When the Rh-In-Sn compound Rh2In2Sn [P4/mbm] is calculated with DFT (PBEsol), the N(E) within ~0.2 eV of EF is 0.454 states/eV per atom, the Hill shear modulus is 38.29 GPa, the Hill-averaged Young's modulus is 104.8 GPa, the single-crystal elastic constant C11 is 175.4 GPa, the single-crystal elastic constant C12 is 128.1 GPa and the single-crystal elastic constant C13 is 119.0 GPa.
We ran RPA@r²SCAN on the sodium lithium bismuth oxide Na2LiBiO4 [Fmmm] (remark: doubtful: the cell and its end members may not have kept one structure) and found that its mixing enthalpy with respect to I4/mmm Li3BiO4 and I4/mmm Na3BiO4 is 16.92 meV/atom.
When a neutral Mo-on-Hg antisite in mercury molybdenum oxide HgMoO4 [C2/c] (calculated in a cell of 24 atoms) is calculated with AK13 (remark: doubtful: the moment doesn't fit the electron count, so bands are partly filled on this k-mesh), the M_tot per cell is 2.821 Bohr magnetons and the largest atomic spin magnetic moment is 2.582 Bohr magnetons.
We ran DFT (PBEsol) on a neutral Ru-on-Yb antisite in ytterbium ruthenium phosphide YbRu2P2 [I4/mmm] (25-atom cell, μi = μi(pure element)) and found that its ΔEf is 4.1 eV.
We ran DFT (r2SCAN) on Lu substituting for Mo in wolframite-type NiMoO4 [P2/c] (1 in 8) (remark: not the ground state) and found that its M_tot per cell is 13 Bohr magnetons and its largest atomic spin magnetic moment is 1.612 Bohr magnetons.
We ran DFT (LDA) on Al-site Zn in iron aluminum boride Fe2AlB2 [Cmmm] (20% Zn doping) and found that its N(E) within ~0.4 eV of EF is 0.486 states/eV per atom, its spin polarization around the Fermi energy is -7.24 %, its M_tot per cell is 12.65 Bohr magnetons and its largest atomic spin magnetic moment is 1.320 Bohr magnetons.
When O-site P in cubic ReO3 (1 in every 24 substituted) is calculated with hybrid DFT (HSE06) (remark: doubtful), the substitution energy is 4.9 eV.
We ran BEEF-vdW on the Nb-W-Mo-Co compound NbW2Mo3Co7 [R3m] and found that its N(E) within ~0.4 eV of EF is 1.273 states/eV per atom, its spin polarization around the Fermi energy is -8.40 % and its largest atomic spin magnetic moment is 1.180 Bohr magnetons.
When a (1 1 0)-oriented surface of titanium ruthenium iron germanide TiRuFeGe [F-43m] (6.2 Å thin film) is calculated with DFT (LDA) (remark: doubtful: it includes the strain energy of another functional's geometry), the specific surface energy is 2.7 J/m².
When SrZn2Al5 [Immm] is calculated with DFT (r2SCAN), the a-axis length is 4.189 angstrom, the cell length b is 7.300 angstrom, the unit-cell parameter c is 9.994 angstrom, the mass density is 3.839 g cm⁻³, the average nearest-neighbour interatomic distance is 2.624 angstrom and the shortest interatomic distance d_min is 2.527 angstrom.
When a (0 1 0)-oriented surface of tin sulfide Sn5S6 [C2/m] (16.9 Å thin film) is calculated with hybrid DFT (HSE06), the computed band gap is 0.8 eV.
When MnFe2Co9 [P4/mmm] is calculated with rVV10, the N(E) within ~0.4 eV of EF is 1.274 states/eV per atom, the spin polarization around the Fermi energy is -35.91 % and the largest atomic spin magnetic moment is 2.505 Bohr magnetons.
When Ge5Si11 [Cm] is calculated with DFT (r2SCAN), the computed maximum gap around the Fermi energy is 0.742 eV and the computed E_LUMO − E_HOMO is 0.742 eV.
When a two-dimensional crystal of CrSeBr [P3m1] (layer number N = 1) is calculated with DFT (LDA) (remark: doubtful), the electron affinity (EA) is 4.3 eV.
We ran AM05 on Zn8Se4TeS3 [R3m] (remark: doubtful: it includes the strain energy of another functional's geometry) and found that its heat of formation is -0.6 eV per atom.
We ran DFT (PBEsol) on the rhodium copper selenide RhCuSe4 [P2/m] and found that its heat of formation is -0.3 eV per atom.
We ran r²SCAN+rVV10 on Co6BSn2 [Fm-3m] and found that its magnetization M is 0.4 μB per atom.
When the Pd-Cu compound Pd5Cu4 [I4/mmm] is calculated with WC, the N(E) within ~0.2 eV of EF is 0.770 states/eV per atom.
We ran DFT (PBEsol) on the (10-10) surface of La3MnGa3Ge2 [P-62m] (6.2 Å film) (remark: not the ground state) and found that its average nearest-neighbour interatomic distance is 2.719 angstrom, its slab thickness d between the centres of the outermost atoms is 4.949 angstrom and its shortest interatomic distance d_min is 2.646 angstrom.
When a (1 0 0)-oriented surface of sodium magnesium aluminum sulfide NaMg2AlS4 [I-42m] (15.0 Å thin film) is calculated with WC, the ionization energy is 5.7 eV.
When the calcium tin antimonide CaSn2Sb [P4/mmm] is calculated with DFT (PBEsol), the N(E) within ~0.4 eV of EF is 0.490 states/eV per atom.
We ran DFT (PBEsol) on Ca2Mg5Y [I4/mmm] and found that its lowest zone-center optical phonon frequency (negative if imaginary) is 77.68 1/cm.
We ran PET-OMat-S (machine-learned potential) on P-site As (site 1 of 4) in HgGa4P4Se [Cm] (1 in every 12 substituted) and found that its substitution energy is 0.1 eV.
We ran DFT (PBEsol) on the strontium lead selenide SrPb4Se5 [Immm] (remark: doubtful) and found that its CBM effective mass is 0.28 m_e.
Measurements on undoped InGaZnO4 (R-3m) find a band gap of 3.5 eV (single crystal). We ran PBEsol+U on Ga-site Co in indium gallium zinc oxide InGaZnO4 [R3m] (1 in every 4 substituted) and found that its computed maximum gap around the Fermi energy is 1.052 eV and its computed E_LUMO − E_HOMO is 1.052 eV.
When a (100) thin film of Ti-Pt compound Ti2Pt (ca. 8 Å thick) is calculated with DFT (PBEsol), the computed band gap is 0.0 eV.
When Ga-site Al (site 1 of 6) in InGa6P3As4 [Cm] (1 in every 18 substituted) is calculated with hybrid DFT (HSE06), the computed maximum gap around the Fermi energy is 1.470 eV and the computed E_LUMO − E_HOMO is 1.470 eV.
We ran WC on Rh-site Sc in palladium rhodium selenide PdRhSe3 [R-3] (1 in every 6 substituted) (remark: doubtful: it includes the strain energy of another functional's geometry) and found that its substitution energy is -2.6 eV.
We ran hybrid DFT (HSE06) on As-site Si (site 3 of 6) in GaAl3B2As6 [P3m1] (1 in every 24 substituted) (remark: doubtful) and found that its M_tot per cell is 0.000 Bohr magnetons and its largest atomic spin magnetic moment is 0.000 Bohr magnetons.
We ran SevenNet-l3i5 (machine-learned potential) on the Ta-Nb-Au compound Ta3Nb2Au [Cmmm] and found that its Hill shear modulus is 24.08 GPa, its Hill-averaged Young's modulus is 69.27 GPa, its highest Γ-point phonon frequency of the simulation cell is 168.0 1/cm, its mixing enthalpy with respect to Cmmm Nb5Au and Cmmm Ta5Au is -0.833 meV/atom, its νH is 0.439 and its longitudinal sound speed in the polycrystalline material is 3.960 km s⁻¹.
When N-site Cl in Sc4NS [C2/m] (1 in every 6 substituted) is calculated with PET-OMat-S (machine-learned potential), the substitution energy is 1.4 eV.
When the (10-10) surface of Mg3Ir2PtIn3 [P-62m] (6.6 Å film) is calculated with PET-OMat-S (machine-learned potential), the specific surface energy is 1.1 J/m².